Computed values

alpha-cristobalite SiO₂ (101) surface carrying 4.9 × 10¹⁴ single silanols/cm², band of the Si-O stretch of OH bonded to Si (mixed with the bend of OH bonded to Si; motion of the slab's own bonds; the 2nd highest in wavenumber of 3 such; one mode per cell) at the reacting site after the step O-HfBr3* + H → O-HfBr2* + HBr (earlier: HfBr4 binds at O-H and loses Br as HBr), cell area 1.6 nm² | PBEsol (remark: such values missed their lab check in r2SCAN+rVV10; the product may have lower forms) | harmonic normal-mode frequency: 900 1/cm